clean TiN(100), tris(cyclopentadienyl)lanthanum adsorbed on a full inhibitor layer of aniline (bound by aniline → C6H6N* + ½ H2; 4.5 per nm²), 1.78 nm² periodic slab model
functional: r2SCAN+rVV10
remark: its electronic state is in doubt
minimum La(molecule)–H(inhibitor) distance: 2.83 Å
precursor La height above the top non-hydrogen atom of the undisturbed layer: 3.2 Å
Bader charge of the adsorbate: 0.00 e